Simulation summary

## PbSnSSe in R3m, S_{Se}[0] defect, 28-atom cell, from the pure elements
DFT-PBE results
E_f: 0.1 eV

## Ag2O3 in Fdd2, V_{O}[0] defect (2-fold site), 30-atom cell, Ag-rich
DFT-r2SCAN results
remark: doubtful: it includes the strain energy of another functional's geometry
E_f: 0.3 eV

## L10 NiCu in P4/mmm, V_{Cu}[0] defect, 32-atom cell, Ni-rich
DFT-PBEsol results
E_f: 1.8 eV

## rock-salt LaSe in Fm-3m, neutral La vacancy, 32-atom cell, La-rich
DFT-PBE results
E_f: 1.9 eV

## Cd2AsP3 in C2, P_{i}[0] defect, 24-atom cell, from the pure elements
DFT-PBEsol results
E_f: 1.7 eV

## In3NPSb in P3m1, V_{P}[0] defect, 24-atom cell, from the pure elements
PET-OMat-S (machine-learned potential) results
E_f: 1.5 eV

## NbP in I4_1md, V_{P}[0] defect, 36-atom cell, Nb-rich
SevenNet-0 (machine-learned potential) results
E_f: 1.0 eV

## LiLa4AuO8 in Cmmm, neutral La vacancy (site 2 of 2), 28-atom cell, from the pure elements
PBE+D3 results
remark: doubtful: it includes the strain energy of another functional's geometry
E_f: 13.6 eV

## TiNbCN in P-6m2, V_{N}[0] defect (next to 1 Nb and 4 Ti), 36-atom cell, from the pure elements
DFT-PBEsol results
E_f: 3.4 eV

## A15 Nb3Ge, V_{Ge}[0] defect, 32-atom cell, Ge-rich
vdW-DF-cx results
remark: doubtful: it includes the strain energy of another functional's geometry
E_f: 4.8 eV

## CSi5 in P-6m2, V_{Si}[0] defect (site 4 of 5), 36-atom cell, C-rich
DFT-PBEsol results
E_f: 1.4 eV

## BaLiAgGeSe4 in I-4, Se_{Ge}[0] defect, 32-atom cell, from the pure elements
DFT-PBE results
remark: doubtful: it includes the strain energy of another functional's geometry
E_f: 2.2 eV

## Co3Ni2Si10 in C2/m, V_{Si}[0] defect (site 3 of 5), 45-atom cell, from the pure elements
AM05 results
remark: doubtful: it includes the strain energy of another functional's geometry
E_f: 1.9 eV

## Al4SnO8 in C2/m, neutral O vacancy (next to 1 Al), 26-atom cell, from the pure elements
DFT-PBEsol results
E_f: 4.9 eV

## LaRu2Si2 in I4/mmm, neutral Si-on-Ru antisite, 25-atom cell, from the pure elements
DFT-PBEsol results
E_f: 1.7 eV

## Cd5S2SeTe2 in Cm, neutral Te vacancy (site 1 of 2), 30-atom cell, from the pure elements
DFT-PBEsol results
E_f: 2.0 eV